First-principles data

Task: estimate the HSE result for the (11-20) surface of Sc2MnRh3 (space group P-3m1) (8.8 Å film).
Answer: density of states within about 0.2 eV of the Fermi level 0.384 states/eV per atom, spin polarisation near the Fermi level -11.02 % and largest spin moment on one atom 4.439 μB

Q: What does MACE-MPA-0 (machine-learned potential) give for a neutral Cd vacancy (site 1 of 6) in Cd2SeTe (space group Pmm2) (24-atom cell, from the pure elements)?
A: The formation energy is 2.44 eV.

Q: What does DFT-LDA give for the (101) surface plane of Hf2 Ir3 Mg1 (space group No. 123) (t_film = 9.0 Å)?
A: The work function is 4.04 eV.

Q: What does r²SCAN give for a neutral Al vacancy (site 2 of 6) in Al6 N4 P1 Sb1 (space group No. 8) (24-atom host supercell)?
A: The density of states within about 0.4 eV of the Fermi level is 0.199 states/eV per atom.

Task: estimate the optB88-vdW result for a Ga atom occupying a S lattice site (site 2 of 3) in hafnium trisulphide (HfS3) (space group No. 11) (on 1 of 24 sublattice sites).
Answer: calculated widest gap near the Fermi level 0.614 eV and calculated gap between filled and empty levels 0.000 eV
When undoped HfS3 (ZrSe3 type, P21/m) is measured, the optical gap is 2.8 eV (optical absorption).

Q: What does HSE give for the (100) surface plane of Al4 Ti2 Y1 (space group No. 139) (t_film = 3.4 Å) (remark: doubtful: it includes the strain energy of another functional's geometry)?
A: The surface energy is 1.88 J/m².

Task: estimate the r²SCAN result for a Ni atom occupying a W lattice site in hexagonal tungsten mononitride (space group No. 187) (on 1 of 18 sublattice sites).
Answer: lattice constant a 2.850 Å, lattice constant c 2.881 Å, mean distance from the doped site to its 6 nearest neighbours 2.276 Å and change in volume per atom -0.461 %

Q: What does HSE give for LuAlNb2O8 (space group P1)?
A: The calculated widest gap near the Fermi level is 4.903 eV and the calculated gap between filled and empty levels is 4.903 eV.

Task: estimate the GGA-PBEsol result for the (11-20) surface plane of Ag1 Al1 Au4 Mg2 (space group No. 166) (t_film = 6.8 Å) (remark: doubtful).
Answer: work function 4.39 eV

Task: estimate the SOGGA result for a neutral Cu vacancy in Cu2 Pt9 Ta1 (space group No. 123) (24-atom host supercell, chemical potentials taken from the elemental phases) (remark: doubtful: it includes the strain energy of another functional's geometry).
Answer: formation energy 1.51 eV

Q: What does r²SCAN give for a neutral In vacancy (5-fold site) in CaPt2In7 (space group I4/mmm) (30-atom cell, from the pure elements)?
A: The formation energy is 1.25 eV.

Q: What does r2SCAN+rVV10 give for the (001) surface plane of Ni1 Si1 Zr1 (space group No. 129) (t_film = 6.3 Å)?
A: The work function is 3.02 eV.

Q: What does r²SCAN give for a neutral Sc-on-Ga antisite in Ga2 Sc5 Sn1 (space group No. 69) (32-atom host supercell)?
A: The mean outward shift of the defect site's first shell of neighbours is 0.103 Å and the largest shift of a host atom is 0.196 Å.

Q: What does r2SCAN+SOC give for a neutral Sc-on-Pt antisite in Ca1 Ga2 Pt2 Sc1 (space group No. 164) (36-atom host supercell, chemical potentials taken from the elemental phases) (remark: doubtful: it includes the strain energy of another functional's geometry)?
A: The formation energy is 2.61 eV.

Task: estimate the HSE12s result for Mg6 S5 Se1 (space group No. 12) (remark: doubtful).
Answer: mean electron effective mass 0.33 electron masses

Task: estimate the GGA-PBEsol result for a W atom occupying a Nb lattice site in Mo1 Nb2 Ti1 (space group No. 225) (on 1 of 32 sublattice sites).
Answer: density of states within about 0.4 eV of the Fermi level 1.326 states/eV per atom